First-principles data

| compound | symmetry | case | method | remark | result | experimental value |
|---|---|---|---|---|---|---|
| SrB₅C₂N₂H₃ | #1 | - | HSE06 | - | theoretical E_gap 3.15 eV | - |
| thorium zinc gallium silicide Th₈Zn₅Ga₃Si₁₀ | #156 | (0001) slab | r²SCAN | on the second side of (0001), next to Ga and Si | activation barrier E_a for dissociative adsorption of H₂(g) calculated with the r2SCAN functional 1.37 eV; E_TS for H₂ dissociation in r2SCAN 1.37 eV; final-state energy for H₂ dissociation onto adjacent sites (r2SCAN) 0.31 eV | - |
| magnesium titanium nitride MgTi₂N₃ | #164 | - | r²SCAN | - | K_0 240 GPa | - |
| Gd3Al5O12 | Ia-3d | - | HSE06 | - | theoretical direct gap E_g^dir 5.99 eV; theoretical band gap with SOC 5.97 eV | optical gap = 5.87 eV (garnet, UV/vis absorption) |